{"formula": "Fe₂ZrIn", "sg": "Pmma", "xc": "r2SCAN", "net moment [μB/atom]": 0.00}
{"formula": "Rb₃La₂NdO₆", "sg": "C2/m", "xc": "r2SCAN shifted to the HSE06 gap", "refractive index at 589 nm (perpendicular to the ab plane)": 1.83, "refractive index at 589 nm (along b)": 1.91, "refractive index at 589 nm (along a)": 1.91}
{"formula": "Heusler Rh₂CuSn", "xc": "r2SCAN", "nearest neighbours (Rh–Cu) [Å]": 2.66, "nearest neighbours (Rh–Sn) [Å]": 2.66}
{"formula": "Hf₂RhAl₃", "sg": "R3̄m", "xc": "r2SCAN", "unscreened plasma energy of free electrons [eV]": 4.02, "least unscreened plasma energy over polarisations [eV]": 3.75, "lowest plasmon [eV]": 18.29, "plasmonic quality −ε1/ε2 at 633 nm": 0.23, "sunlight absorbed by an opaque piece [%]": 41, "daylight through a 10 nm film [%]": 27}
{"formula": "Rb4PdP2Se8", "sg": "P-1", "xc": "r2SCAN+rVV10", "distance to the next valence band [eV]": 0.07}
{"formula": "Sc₅BS₄", "sg": "I4/m", "xc": "r2SCAN", "volume [Å³/atom]": 17.3}
{"formula": "SrPt₄As₆", "sg": "C2/c", "xc": "r2SCAN", "calculated least direct gap [eV]": 0.34, "calculated band gap with spin-orbit coupling [eV]": 0.33}
{"formula": "SrIrO3", "sg": "R-3c", "xc": "r2SCAN", "width of hyperbolic range [eV]": 0.00, "mean interband ε2 from 800 to 2500 nm": 4.7}
{"formula": "La6As2PS3", "sg": "C2/m", "xc": "r2SCAN+rVV10", "permittivity at 633 nm (ε1)": 5.1, "permittivity at 633 nm (ε2)": 1.0}
{"formula": "Mg₂PtZn₃", "sg": "R3̄m", "xc": "r2SCAN", "bulk modulus [GPa]": 104}
{"formula": "K4SnAs2F14", "sg": "P-1", "xc": "r2SCAN", "volume [Å³/atom]": 16.0}
{"formula": "samarium hydroxysulfate", "sg": "P2₁/c", "xc": "r2SCAN", "distance to the next valence band [eV]": 0.00}
{"formula": "EuYTl2", "sg": "P4/mmm", "xc": "r2SCAN", "magnetisation [T]": 0.71, "spin polarisation at Fermi level [%]": 21}
{"formula": "BaIn₂Ga₂", "sg": "I4/mmm", "xc": "r2SCAN", "interband ε2 (0.5 eV)": 48, "interband ε2 (0.75 eV)": 38, "interband ε2 (1 eV)": 24, "interband ε2 (1.25 eV)": 22, "interband ε2 (1.5 eV)": 25, "interband ε2 (2 eV)": 20}
{"formula": "Sc₄Ru₂PtIn", "sg": "R3̄m", "xc": "r2SCAN", "permittivity at 633 nm (ε1)": -0.53, "permittivity at 633 nm (ε2)": 11}
{"formula": "Sc₂Rh₅CuB₂", "sg": "P4/mbm", "xc": "r2SCAN", "plasma frequency [eV]": 3.13, "rms Fermi velocity [×10⁵ m/s]": 3.08, "resistivity times mean free path [×10⁻¹⁶ Ω m²]": 17.4, "lowest plasma frequency [eV]": 2.41, "highest plasma frequency [eV]": 4.23, "resistivity times mean free path along best axis [×10⁻¹⁶ Ω m²]": 8.94}
{"formula": "Ba₂Pd₆PtP", "sg": "C2/m", "xc": "r2SCAN", "states at the Fermi level per eV per atom of its element (Ba 5d)": 0.19, "states at the Fermi level per eV per atom of its element (Pd 4d)": 0.26, "states at the Fermi level per eV per atom of its element (Pt 5d)": 0.35, "states at the Fermi level per eV per atom of its element (P 3p)": 0.70}
{"formula": "La₁₂Ni₆In", "sg": "Im3̄", "xc": "r2SCAN", "plasma frequency [eV]": 2.11, "rms Fermi velocity [×10⁵ m/s]": 2.22, "resistivity times mean free path [×10⁻¹⁶ Ω m²]": 26.5}
{"formula": "Hf₂TiAgN", "sg": "P4/mmm", "xc": "r2SCAN", "interband ε2 (0.5 eV)": 12, "interband ε2 (0.75 eV)": 16, "interband ε2 (1 eV)": 22, "interband ε2 (1.25 eV)": 25, "interband ε2 (1.5 eV)": 26, "interband ε2 (2 eV)": 19}
{"formula": "Ag₂OF₃", "sg": "P1̄", "xc": "r2SCAN+rVV10", "field gradient Vzz (O) [×10²¹ V/m²]": 16.1, "field gradient's asymmetry (O)": 0.10, "quadrupole coupling size (O) [MHz]": 9.98, "highest NQR line (O) [MHz]": 2.99}
{"formula": "Ta6PdAu", "sg": "Pm-3", "xc": "r2SCAN", "volume [Å³/atom]": 17.5}
{"formula": "Eu₅Rh₂", "sg": "C2/c", "xc": "r2SCAN", "states at the Fermi level [per eV per atom]": 0.87}
{"formula": "La₃Ag₂Al", "sg": "P4/mmm", "xc": "r2SCAN", "mean Bader basin volume (La) [Å³]": 25.2, "mean Bader basin volume (Ag) [Å³]": 30.2, "mean Bader basin volume (Al) [Å³]": 30.3}
{"formula": "Sc₄CuAl₃", "sg": "P4/mmm", "xc": "r2SCAN", "unscreened plasma energy of free electrons [eV]": 3.35, "least unscreened plasma energy over polarisations [eV]": 3.19, "lowest plasmon [eV]": 14.02, "sunlight absorbed by an opaque piece [%]": 45, "daylight through a 10 nm film [%]": 23, "width of hyperbolic range [eV]": 0.00}